Simulation summary

1. Ca2BiO2(AsO4) in Cmc21: r²SCAN shifted to the HSE06 gap + SOC energy at which direct absorption first reaches 1 per micrometre 4.57 eV, calculated absorption onset energy minus bandgap 0.39 eV, energy at which direct absorption first reaches 10 per micrometre 5.20 eV, α_dir(589 nm) 0.00 per μm, photovoltaic efficiency limit of a 0.5 μm film from direct optical transitions 0.0 %
2. LiBaCrF6 (lithium barium chromium fluoride) in P21/c: r²SCAN+U shifted to the HSE06 gap energy at which direct absorption first reaches 1 per micrometre 6.09 eV, calculated absorption onset energy minus bandgap 0.18 eV, energy at which direct absorption first reaches 10 per micrometre 8.52 eV, α_dir(589 nm) 0.00 per μm, photovoltaic efficiency limit of a 0.5 μm film from direct optical transitions 0.0 %
3. C15H13AgN8O3 in P-1: r²SCAN+rVV10 shifted to the HSE06 gap energy at which direct absorption first reaches 1 per micrometre 4.30 eV, calculated absorption onset energy minus bandgap 0.34 eV, energy at which direct absorption first reaches 10 per micrometre 4.75 eV, α_dir(589 nm) 0.00 per μm, photovoltaic efficiency limit of a 0.5 μm film from direct optical transitions 0.0 %
4. Aurivillius-phase BaBi2Nb2O9: r²SCAN shifted to the HSE06 gap energy at which direct absorption first reaches 1 per micrometre 4.14 eV, calculated absorption onset energy minus bandgap 1.31 eV, energy at which direct absorption first reaches 10 per micrometre 4.27 eV, α_dir(589 nm) 0.00 per μm, photovoltaic efficiency limit of a 0.5 μm film from direct optical transitions 0.3 %
5. C2H6BiN9OS in P-1: r²SCAN+rVV10 shifted to the HSE06 gap energy at which direct absorption first reaches 1 per micrometre 3.88 eV, calculated absorption onset energy minus bandgap 0.15 eV, energy at which direct absorption first reaches 10 per micrometre 4.24 eV, α_dir(589 nm) 0.00 per μm, photovoltaic efficiency limit of a 0.5 μm film from direct optical transitions 0.1 %
6. Cu12Mo3O16(SO4)5 in Pm: r²SCAN shifted to the HSE06 gap energy at which direct absorption first reaches 1 per micrometre 3.06 eV, calculated absorption onset energy minus bandgap 0.18 eV, energy at which direct absorption first reaches 10 per micrometre 3.59 eV, α_dir(589 nm) 0.00 per μm, photovoltaic efficiency limit of a 0.5 μm film from direct optical transitions 3.5 %
7. BaAg2NiF6 (barium silver nickel fluoride) in P21/c: r²SCAN+U shifted to the HSE06 gap energy at which direct absorption first reaches 1 per micrometre 4.88 eV, calculated absorption onset energy minus bandgap 0.88 eV, energy at which direct absorption first reaches 10 per micrometre 6.60 eV, α_dir(589 nm) 0.00 per μm, photovoltaic efficiency limit of a 0.5 μm film from direct optical transitions 0.0 %
8. Ag2UO2(SeO3)2 in P21/c: r²SCAN shifted to the HSE06 gap energy at which direct absorption first reaches 1 per micrometre 3.29 eV, calculated absorption onset energy minus bandgap 0.02 eV, energy at which direct absorption first reaches 10 per micrometre 3.60 eV, α_dir(589 nm) 0.00 per μm, photovoltaic efficiency limit of a 0.5 μm film from direct optical transitions 2.2 %
9. C2H4CdIN5 in P21/c: r²SCAN+rVV10 shifted to the HSE06 gap energy at which direct absorption first reaches 1 per micrometre 5.01 eV, calculated absorption onset energy minus bandgap 0.48 eV, energy at which direct absorption first reaches 10 per micrometre 5.62 eV, α_dir(589 nm) 0.00 per μm, photovoltaic efficiency limit of a 0.5 μm film from direct optical transitions 0.0 %
10. ordered Sn0.5Si3.5N5 in Pc: r²SCAN shifted to the HSE06 gap energy at which direct absorption first reaches 1 per micrometre 4.20 eV, calculated absorption onset energy minus bandgap 0.45 eV, energy at which direct absorption first reaches 10 per micrometre 4.61 eV, α_dir(589 nm) 0.00 per μm, photovoltaic efficiency limit of a 0.5 μm film from direct optical transitions 0.0 %
11. C28H32CdN2O4P2S4 in P-1: r²SCAN+rVV10 shifted to the HSE06 gap energy at which direct absorption first reaches 1 per micrometre 2.87 eV, calculated absorption onset energy minus bandgap 0.03 eV, energy at which direct absorption first reaches 10 per micrometre 4.24 eV, α_dir(589 nm) 0.00 per μm, photovoltaic efficiency limit of a 0.5 μm film from direct optical transitions 1.6 %
12. ordered NaI0.8Br0.2 in I4/mmm: r²SCAN+rVV10 shifted to the HSE06 gap energy at which direct absorption first reaches 1 per micrometre 4.81 eV, calculated absorption onset energy minus bandgap 0.04 eV, energy at which direct absorption first reaches 10 per micrometre 5.80 eV, α_dir(589 nm) 0.00 per μm, photovoltaic efficiency limit of a 0.5 μm film from direct optical transitions 0.0 %